Ra₂SrCl₆ in P6̄ by r2SCAN -> electronic contribution to the dielectric constant 3.07
YPd2Si2 in I4/mmm by r2SCAN -> logarithmic average phonon frequency ω_log in r2SCAN 16.9 meV, λ_L (clean limit) 42 nm, clean-limit coherence length (r2SCAN) 3467 nm, r2SCAN product λ⟨ω²⟩ of EPC constant and mean square phonon frequency 205 meV²